First-principles data

1. NbTaSc2O8 in I-4: r2SCAN formation energy -3.38 eV per atom
2. 15R-SiC in R3m: SevenNet-0 (machine-learned potential) formation energy -0.28 eV per atom [observed: formation enthalpy = -65.6 kJ/mol, or -0.34 eV/atom (15R, 298 K)]
3. AlGaN2 in Ima2: HSE06@PBE calculated band gap 4.13 eV
4. MnFePt6 in P4/mmm: LDA (remark: doubtful: it includes the strain energy of another functional's geometry) formation energy -0.15 eV per atom
5. lithium niobite (LiNbO2), +3% biaxial strain in the (0001) plane, other dimensions held: LDA hole mass (harmonic mean over directions) 0.573 m_e
6. lithium bismuthate in R-3c: PBEsol calculated smallest direct gap 0.670 eV [observed: LiBiO3 (Pccn): optical gap = 1.8 eV (diffuse reflectance)]
7. WO3 in Pm-3m, +1% biaxial strain in the (001) plane, other dimensions held: PBE (remark: without LO-TO splitting) highest zone-center phonon frequency 561 cm⁻¹
8. GaInAl2O6 in P-6m2, on the lattice of Sc2InGaO6: PBE calculated band gap 1.20 eV